| compound | space group | system | method | remark | result |
|---|---|---|---|---|---|
| Ge2N2O | Cmc21 | Re substituting for Ge, 25% Re-doped | DFT (r2SCAN) | - | calculated energy gap between occupied and unoccupied states 0.531 eV |
| In2Se2S3 | C2/m | - | MS-PBEl | doubtful: it includes the strain energy of another functional's geometry | formation energy referenced to the C2/m phases of In2Se5 and In2S5 -2.567 meV/atom |